Calculated properties

DFT-PBEsol gives Sr3SnGe2F18 in Immm an energy of mixing from SrSnF6 and SrGeF6 in the Fm-3m structure of 4.000 meV/atom.